a-In-Zn-O (cation ratio In:Zn = 5:1), In atom (bonded to 6 O at 2.03 to 2.52 Å), defect-free, melt-quenched sample 6 | LAK on r²SCAN geometries (remark: such values missed their lab check, which had only other elements; a learned potential made the glass) | C_Q (e²qQ/h) of ¹¹⁵In -176 MHz
a-Ga-Zn-O (cation ratio Ga:Zn = 1:2), Zn atom (bonded to 4 O; 3.75 Å from the defect) at an O vacancy (charge 0; the missing O was bonded to 1 Ga and 3 Zn; nearest metals Zn at 1.4 Å, Zn at 1.8 Å, Zn at 1.8 Å, Ga at 3.2 Å and Zn at 3.2 Å) | LAK on r²SCAN geometries (remark: such values missed their lab check; a learned potential made the glass; includes a lasting rearrangement of the glass) | nuclear quadrupole coupling constant C_Q of ⁶⁷Zn 34.3 MHz
TaN [P-6m2], cleavage on the (10-11) plane, WC-type structure, cut between atomic planes 1.59 Å apart, with Ta outermost on one side and N on the other | r²SCAN (remark: not checked against measurements; r2SCAN probably overstates the clean faces' magnetism) | work of cleavage into two relaxed (1×1) surfaces 6.52 J/m^2 | unrelaxed cleavage energy (total for both faces) 6.92 J/m^2 | critical cleavage stress σ_c for rigid separation 61.9 GPa | opening displacement at peak traction 0.54 Å | rigid W_sep per broken bond 1.63 eV
IrO2 [P42/mnm], migration of the indium interstitial | r²SCAN (remark: a structure wasn't relaxed in its final electronic state) | Bader charge on In at the saddle point 1.76 e | In magnetic moment at the saddle point 0 Bohr magnetons | saddle-point relaxation volume 17.1 Å^3 | minimum In-O distance at the transition state 2.10 Å | minimum In-Ir distance at the transition state 2.56 Å
CH3CH2OH* → CH2CH2OH* + H* on acac-precovered Ru(0001) (2.5 acac/nm²), 1.59 nm² cell, acac: acetylacetonate | RPBE//rev-vdW-DF2 (remark: not checked against measurements) | reaction energy relative to isolated adsorbed species, without coadsorbate interactions -0.01 eV
Al(N(CH3)2)2(dmap) adsorbed on Al-terminated NiAl(100), dmap: 1-dimethylamino-2-propoxide | rev-vdW-DF2 | maximum C–N bond distance in the adsorbate 1.50 Å | maximum Al–N bond distance in the adsorbate 2.00 Å
Si-I, substitutional tin dopant paired with a substitutional tellurium dopant, charge +1, spin 1/2, about C3v symmetry, nucleus: Sn with 3 Si at 2.51 to 2.52 Å and 1 Te at 2.83 Å, part of the defect, 4.35 Å from the atom with the most spin | HSE06 (remark: probably depends on the cell's size; the isotropic part lacks core polarization) | ¹¹⁹Sn isotropic hyperfine parameter -15.8 MHz | A_dip(¹¹⁹Sn) (A∥ = A_iso + 2A_dip) -31.8 MHz
BN [F-43m], interstitial Pt | DD-RSH-CAM (remark: a lower state may be missing; a further charge may be stable; this method missed its lab check) | max. stable charge state q 2 e
CO-precovered Ir(111) (3.9 CO per nm²) with adsorbed CO2, surface cell area 1.03 nm² | r²SCAN+rVV10//rev-vdW-DF2 (remark: the same calculation in rev-vdW-DF2 missed its lab check on clean surfaces) | energy of adsorption (negative = exothermic) -0.27 eV | change in adsorption energy relative to the clean surface (positive = weaker binding) -0.01 eV
bare Nb(110), reaction W(CO)6 → W(CO)5* + CO* (dissociative adsorption), 1.23 nm² cell | r²SCAN+rVV10 (remark: not checked against measurements) | energy of adsorption before reaction, with negative values for bound states -7.71 eV
Hf0.5Zr0.5O2 (polar orthorhombic Pca2₁) doped with Sc on 12.5% of the cation sublattice and charge-balanced by vacancies on 3.12% of O sites, epitaxially strained to the (111) plane of the polar phase at 0% biaxial strain, in its own lowest-energy orientation, single Hf14Zr14Sc4O62 SQS | LDA (remark: not checked against measurements) | shortest edge length of the pseudo-cubic unit cell 5.009 Å | intermediate pseudocubic lattice parameter 5.037 Å | longest edge of the pseudocubic cell 5.145 Å
C [Fd-3m], Pd on C's site, charge -2, spin 1, about C3v symmetry, nucleus: C with 3 C at 1.47 to 1.49 Å and 1 Pd at 1.88 Å, 1.88 Å from the atom with the most spin, mean of 3 alike | PBEsol on HSE06 geometries | carbon-13 contact hyperfine coupling 8.94 MHz | axial component b of the carbon-13 hyperfine tensor (A∥ = a + 2b) 14.5 MHz | ∫(ρ↑ − ρ↓) dV over the atom's Voronoi cell 0.240 electrons